Computed values

## Am4Cm6O19 in No. 8
DFT-r2SCAN results
resistivity times mean free path along worst axis: 217 ×10⁻¹⁶ Ω m²
spin polarisation of current: 100 %